Relaxed structures from a DFT study of C on O's site next to Ta on Hf's site in HfZrO4 (Pc); polar orthorhombic phase, Hf and Zr in alternate (001) planes, at a 3-fold site of O

They can include metastable forms, forms that only their symmetry keeps from distorting, and reference structures, such as a clean host or a free molecule. Many lattices were held, and may come from another functional. Learned potentials proposed many of the starting structures, and made any amorphous part.

A supercell with the defect (1 C, 15 Hf, 63 O, 1 Ta and 16 Zr atoms, charge +3), relaxed in r2SCAN:
96
Lattice="10.5309 0 -0.0159 -0.0154 5.0511 10.1562 5.2654 -10.1022 -0.008" pbc="T T T"
Hf 13.34 -6.212 -0.007
Hf 5.435 -3.894 0.031
Hf 2.817 -1.197 0.005
Hf 8.069 -1.145 0.015
O 11.941 -5.217 1.239
O 9.306 -4.841 1.215
O 1.416 -0.171 1.236
O 9.319 0.237 1.229
O 6.695 -5.252 1.264
O 4.06 -4.854 1.289
O 6.679 -0.177 1.272
O 4.042 0.197 1.26
O 5.964 -7.917 1.786
O 11.225 -7.923 1.792
O 8.613 -7.216 1.756
O 13.863 -7.184 1.816
O 11.212 -2.87 1.798
O 3.316 -2.168 1.834
O 6.007 -2.881 1.874
O 8.646 -2.122 1.869
Zr 10.454 -1.098 2.391
Zr 12.985 -8.861 2.473
Zr 10.374 -6.212 2.499
Zr 7.802 -3.877 2.461
Zr 12.995 -3.884 2.534
Zr 5.084 -1.188 2.513
Zr 2.492 1.21 2.524
Zr 5.136 -6.208 2.558
O 11.806 -5.321 3.798
O 6.521 -5.086 3.833
O 3.845 -4.855 3.847
O 9.173 -4.852 3.78
O 1.204 -0.191 3.803
O 6.474 -0.21 3.829
O 9.153 0.148 3.77
O 3.846 0.186 3.824
O 7.171 -7.866 4.322
O 9.81 -7.228 4.332
O 15.085 -7.236 4.349
O 12.289 -2.817 4.325
O 4.594 -2.213 4.367
O 7.212 2.091 4.411
O 7.659 -2.723 4.504
Hf 13.342 -6.264 5.062
Hf 8.088 -6.202 5.067
Hf 10.758 -4.017 5.125
Hf 5.365 -3.918 5.148
Hf 2.815 -1.193 5.071
Ta 7.99 -0.776 5.05
Hf 5.373 1.211 5.094
Hf 10.76 1.208 5.061
C 9.007 -2.535 5.16
O 6.671 -5.268 6.342
O 11.95 -5.267 6.35
O 14.576 -4.89 6.333
O 11.96 -0.197 6.304
O 4.056 0.155 6.346
O 9.285 0.216 6.284
O 9.306 -4.93 6.369
O 6.682 -0.167 6.388
O 8.602 -2.248 6.56
O 5.971 -2.889 6.881
O 11.198 -2.891 6.887
O 3.321 -2.204 6.858
O 0.675 2.134 6.901
O 5.927 2.157 6.907
O 3.317 2.846 6.86
O 8.572 2.892 6.91
Zr 15.626 -6.268 7.624
Zr 7.702 -3.949 7.629
Zr 12.992 -3.867 7.64
Zr 5.09 -1.2 7.637
Zr 10.426 -1.164 7.602
Zr 2.488 1.174 7.619
Zr 10.357 -6.263 7.651
Zr 7.713 1.249 7.691
O 9.121 0.168 8.846
O 6.483 -5.237 8.886
O 11.736 -5.238 8.905
O 9.096 -4.887 8.901
O 14.377 -4.865 8.882
O 6.468 -0.176 8.912
O 11.75 -0.203 8.872
O 3.847 0.191 8.913
O 9.748 -2.226 9.315
O 12.414 -2.851 9.446
O 7.146 -2.833 9.362
O 4.502 -2.189 9.425
O 1.89 2.19 9.433
O 7.166 2.195 9.494
O 4.531 2.849 9.476
O 9.783 2.866 9.455
Hf 10.67 -3.876 10.13
Hf 5.427 -3.842 10.12
Hf 8.052 -1.171 10.118
Hf 10.703 1.182 10.124

A supercell with the defect (1 C, 15 Hf, 63 O, 1 Ta and 16 Zr atoms, charge +3), relaxed in HSE06:
96
Lattice="10.5309 0 -0.0159 -0.0154 5.0511 10.1562 5.2654 -10.1022 -0.008" pbc="T T T"
Hf 10.68 -8.919 -0.017
Hf 13.337 -6.217 0.002
Hf 5.433 -3.888 0.04
Hf 2.817 -1.203 0.015
Hf 8.066 -1.149 0.024
O 11.95 -5.204 1.247
O 9.313 -4.848 1.223
O 1.425 -0.16 1.244
O 9.331 0.228 1.231
O 6.707 -5.24 1.269
O 4.071 -4.865 1.297
O 6.69 -0.164 1.28
O 4.052 0.185 1.267
O 8.626 -7.23 1.739
O 5.977 -7.901 1.773
O 11.236 -7.906 1.78
O 13.876 -7.2 1.802
O 11.228 -2.848 1.784
O 3.334 -2.185 1.821
O 6.024 -2.863 1.862
O 8.664 -2.137 1.854
Zr 10.456 -1.088 2.39
Zr 12.98 -8.857 2.479
Zr 10.37 -6.212 2.509
Zr 7.804 -3.877 2.465
Zr 12.991 -3.88 2.545
Zr 5.083 -1.19 2.525
Zr 2.491 1.216 2.532
Zr 5.135 -6.209 2.565
O 11.792 -5.308 3.803
O 6.504 -5.066 3.833
O 9.16 -4.863 3.781
O 1.189 -0.174 3.802
O 6.468 -0.208 3.84
O 9.136 0.139 3.766
O 3.834 0.174 3.826
O 3.829 -4.869 3.85
O 7.162 -7.851 4.304
O 9.8 -7.24 4.316
O 15.076 -7.244 4.335
O 12.284 -2.809 4.311
O 4.586 -2.227 4.352
O 7.199 2.103 4.39
O 7.697 -2.709 4.493
Hf 13.336 -6.271 5.069
Hf 8.089 -6.205 5.078
Hf 10.759 -4.008 5.137
Hf 2.814 -1.198 5.081
Ta 7.995 -0.779 5.057
Hf 5.373 1.216 5.103
Hf 10.761 1.217 5.069
Hf 5.347 -3.924 5.161
C 9.007 -2.531 5.163
O 6.675 -5.259 6.347
O 14.578 -4.906 6.341
O 11.974 -0.184 6.311
O 9.302 0.201 6.284
O 11.958 -5.254 6.358
O 9.312 -4.936 6.374
O 6.697 -0.153 6.396
O 4.068 0.144 6.352
O 8.6 -2.26 6.549
O 3.332 -2.221 6.845
O 3.33 2.831 6.845
O 5.974 -2.878 6.867
O 11.209 -2.874 6.878
O 0.689 2.151 6.889
O 5.939 2.177 6.893
O 8.585 2.872 6.894
Zr 15.621 -6.272 7.631
Zr 7.692 -3.947 7.637
Zr 5.088 -1.202 7.643
Zr 10.426 -1.162 7.609
Zr 2.486 1.178 7.629
Zr 10.352 -6.262 7.658
Zr 12.986 -3.862 7.651
Zr 7.709 1.252 7.699
O 9.105 0.158 8.846
O 6.464 -5.222 8.886
O 11.717 -5.224 8.909
O 9.077 -4.899 8.903
O 14.358 -4.878 8.883
O 6.451 -0.164 8.915
O 11.734 -0.189 8.874
O 3.831 0.177 8.915
O 7.134 -2.821 9.346
O 9.739 -2.235 9.298
O 12.402 -2.839 9.432
O 4.489 -2.201 9.408
O 1.88 2.202 9.417
O 9.771 2.853 9.437
O 7.153 2.208 9.477
O 4.518 2.837 9.457
Hf 5.424 -3.834 10.126
Hf 8.049 -1.175 10.123
Hf 10.702 1.19 10.135

A supercell with the defect (1 C, 15 Hf, 63 O, 1 Ta and 16 Zr atoms, charge +3), relaxed in PBEsol:
96
Lattice="10.5309 0 -0.0159 -0.0154 5.0511 10.1562 5.2654 -10.1022 -0.008" pbc="T T T"
Hf 13.34 -6.212 -0.008
Hf 5.436 -3.893 0.031
Hf 2.818 -1.199 0.005
Hf 8.069 -1.144 0.015
O 11.94 -5.214 1.245
O 9.306 -4.842 1.223
O 1.417 -0.168 1.242
O 9.319 0.237 1.235
O 6.695 -5.251 1.271
O 4.06 -4.855 1.297
O 6.678 -0.176 1.28
O 4.041 0.196 1.268
O 5.968 -7.914 1.783
O 11.23 -7.917 1.788
O 8.618 -7.221 1.752
O 13.869 -7.188 1.813
O 11.22 -2.862 1.793
O 3.323 -2.173 1.829
O 6.013 -2.875 1.869
O 8.654 -2.126 1.86
Zr 10.453 -1.094 2.391
Zr 10.371 -6.21 2.5
Zr 7.802 -3.877 2.459
Zr 12.993 -3.885 2.531
Zr 5.08 -1.187 2.514
Zr 2.488 1.208 2.523
Zr 7.716 1.24 2.48
Zr 5.135 -6.207 2.557
O 11.805 -5.324 3.799
O 6.518 -5.082 3.836
O 3.841 -4.855 3.85
O 9.169 -4.85 3.782
O 1.205 -0.192 3.806
O 6.47 -0.212 3.833
O 3.845 0.187 3.827
O 9.156 0.153 3.77
O 7.172 -7.867 4.315
O 9.811 -7.224 4.327
O 15.086 -7.232 4.344
O 12.294 -2.821 4.318
O 4.593 -2.212 4.361
O 7.213 2.086 4.406
O 7.68 -2.718 4.492
Hf 13.341 -6.265 5.06
Hf 8.089 -6.199 5.065
Hf 10.761 -4.013 5.123
Hf 2.817 -1.194 5.07
Ta 7.992 -0.771 5.052
Hf 5.374 1.212 5.094
Hf 10.762 1.208 5.059
Hf 5.357 -3.922 5.15
C 9.009 -2.544 5.162
O 6.665 -5.271 6.348
O 14.569 -4.893 6.341
O 11.963 -0.194 6.311
O 9.288 0.215 6.293
O 11.946 -5.267 6.358
O 9.299 -4.924 6.377
O 6.681 -0.164 6.396
O 4.057 0.153 6.354
O 8.597 -2.252 6.549
O 5.972 -2.888 6.878
O 11.201 -2.883 6.881
O 3.326 -2.21 6.856
O 0.68 2.139 6.898
O 5.93 2.163 6.903
O 3.322 2.844 6.854
O 8.576 2.887 6.905
Zr 10.351 -6.259 7.649
Zr 15.621 -6.269 7.622
Zr 7.694 -3.955 7.628
Zr 12.985 -3.867 7.64
Zr 5.087 -1.2 7.637
Zr 10.423 -1.16 7.6
Zr 2.486 1.174 7.617
Zr 7.709 1.249 7.689
O 9.119 0.169 8.85
O 6.479 -5.239 8.889
O 11.731 -5.237 8.909
O 9.092 -4.886 8.906
O 14.373 -4.864 8.884
O 6.465 -0.177 8.916
O 11.748 -0.202 8.874
O 3.845 0.191 8.916
O 9.748 -2.224 9.306
O 12.412 -2.852 9.44
O 7.145 -2.834 9.354
O 4.501 -2.187 9.42
O 1.891 2.187 9.425
O 9.782 2.868 9.447
O 7.165 2.194 9.487
O 4.53 2.851 9.467
Hf 10.669 -3.874 10.131
Hf 5.427 -3.842 10.118
Hf 8.052 -1.172 10.117
Hf 10.703 1.183 10.122

A supercell with the defect (1 C, 15 Hf, 63 O, 1 Ta and 16 Zr atoms, charge +3), relaxed in RPBE:
96
Lattice="10.5309 0 -0.0159 -0.0154 5.0511 10.1562 5.2654 -10.1022 -0.008" pbc="T T T"
Hf 13.342 -6.212 -0.014
Hf 5.438 -3.896 0.019
Hf 2.819 -1.197 -0.004
Hf 8.071 -1.143 0.005
O 11.926 -5.23 1.234
O 9.294 -4.833 1.21
O 1.405 -0.182 1.234
O 9.305 0.248 1.231
O 6.683 -5.264 1.263
O 4.047 -4.842 1.286
O 6.666 -0.189 1.268
O 4.029 0.208 1.257
O 5.953 -7.927 1.807
O 11.216 -7.933 1.81
O 8.603 -7.207 1.776
O 13.853 -7.172 1.84
O 11.193 -2.887 1.825
O 5.995 -2.893 1.89
O 3.302 -2.157 1.853
O 8.632 -2.11 1.887
Zr 10.447 -1.104 2.391
Zr 5.135 -6.202 2.55
Zr 10.371 -6.208 2.489
Zr 7.799 -3.875 2.452
Zr 12.99 -3.889 2.522
Zr 5.081 -1.187 2.5
Zr 2.486 1.205 2.513
Zr 7.718 1.237 2.473
O 11.817 -5.336 3.786
O 6.533 -5.1 3.827
O 3.854 -4.834 3.838
O 9.179 -4.837 3.768
O 1.21 -0.213 3.8
O 6.476 -0.219 3.81
O 3.854 0.201 3.814
O 9.17 0.159 3.764
O 7.193 -7.891 4.337
O 9.833 -7.204 4.349
O 12.3 -2.83 4.331
O 15.109 -7.211 4.366
O 4.612 -2.19 4.38
O 7.237 2.064 4.431
O 7.651 -2.734 4.508
Ta 7.987 -0.771 5.04
Hf 13.345 -6.262 5.053
Hf 8.087 -6.2 5.057
Hf 10.755 -4.012 5.108
Hf 5.372 -3.911 5.137
Hf 2.817 -1.193 5.059
Hf 5.372 1.21 5.084
Hf 10.761 1.205 5.053
C 9.008 -2.537 5.157
O 6.658 -5.281 6.34
O 11.936 -5.28 6.345
O 14.563 -4.874 6.328
O 11.948 -0.208 6.302
O 4.042 0.167 6.344
O 9.272 0.231 6.287
O 9.292 -4.918 6.366
O 6.665 -0.183 6.383
O 8.6 -2.24 6.563
O 5.967 -2.899 6.901
O 11.191 -2.898 6.898
O 3.313 -2.194 6.875
O 5.916 2.143 6.926
O 11.195 2.122 6.907
O 3.305 2.858 6.881
O 8.561 2.908 6.931
Zr 10.354 -6.258 7.638
Zr 15.625 -6.263 7.612
Zr 7.701 -3.957 7.621
Zr 12.988 -3.872 7.627
Zr 5.085 -1.199 7.629
Zr 10.425 -1.16 7.59
Zr 2.486 1.169 7.61
Zr 7.711 1.244 7.677
O 9.133 0.182 8.837
O 6.496 -5.257 8.879
O 11.749 -5.254 8.894
O 9.109 -4.873 8.893
O 14.391 -4.848 8.872
O 6.481 -0.194 8.9
O 11.762 -0.22 8.864
O 3.859 0.204 8.903
O 9.765 -2.208 9.323
O 7.167 -2.856 9.374
O 4.524 -2.168 9.442
O 12.435 -2.874 9.46
O 1.914 2.163 9.452
O 7.192 2.169 9.509
O 4.555 2.871 9.491
O 9.808 2.891 9.472
Hf 10.673 -3.878 10.122
Hf 5.428 -3.847 10.113
Hf 8.053 -1.17 10.111
Hf 10.701 1.18 10.112
